When LiPb2NbO5 (lithium lead niobium oxide) [Pmm2] is calculated with vdW-DF-cx, the ΔHf is -1.92 eV per atom.
We ran r2SCAN meta-GGA on 1T-MnSe2 [P-3m1] and found that its ΔHf is -0.68 eV per atom. Experiment gives MnSe2 (Pa-3) a formation enthalpy of -180.5 kJ/mol (single crystal, 298.15 K, recalculated from 630-760 K with estimated heat capacity, emf).
When the Mn-Au compound MnAu4 [I4/m] is calculated with r2SCAN meta-GGA, the ΔHf is -0.20 eV per atom.
We ran r²SCANh on CuCrO(PO4) [C2/c] and found that its ΔHf is -2.08 eV per atom.
When BaNi2Si2 (barium nickel silicide) [Cmcm] is calculated with r²SCAN+rVV10, the ΔHf is -0.59 eV per atom.
When CaEu4N3 (calcium europium nitride) [R3m] is calculated with r2SCAN meta-GGA, the ΔHf is -0.98 eV per atom.
When HfMoSb4 (hafnium molybdenum antimonide) [Cm] is calculated with DFT (PBE), the ΔHf is -0.20 eV per atom.
When Cu2NiO3 (copper nickel oxide) [Pmmn] is calculated with r2SCAN meta-GGA, the ΔHf is -0.86 eV per atom.
When Ba2CaF6 (barium calcium fluoride) [Immm] is calculated with r2SCAN meta-GGA, the ΔHf is -4.16 eV per atom.
We ran r2SCAN meta-GGA on La3Ta2N6 (lanthanum tantalum nitride) [I4/mmm] and found that its ΔHf is -1.64 eV per atom.
We ran r²SCAN+rVV10 on SrAg4Sb2 (strontium silver antimonide) [R-3m] and found that its ΔHf is -0.36 eV per atom.
When Li4CoFe3O8 [P1] is calculated with r²SCAN+U, the ΔHf is -1.84 eV per atom.
When K3LuCl6 (potassium lutetium chloride) [P-31c] is calculated with DFT (PBE), the ΔHf is -2.16 eV per atom.
We ran HSEsol on Cd2GeS4 [I-4] and found that its ΔHf is -0.59 eV per atom.
When the Gd-Hf-Re compound GdHfRe4 [P6_3mc] is calculated with r2SCAN meta-GGA, the ΔHf is -0.24 eV per atom.
When the Zr-Al compound Zr2Al [I4_1/amd] is calculated with r2SCAN meta-GGA, the ΔHf is -0.34 eV per atom.